| crystal | space group | method | ΔE_f [eV/atom] |
|---|---|---|---|
| cubic GdSi3 | Pm-3m | r2SCAN meta-GGA | -0.12 |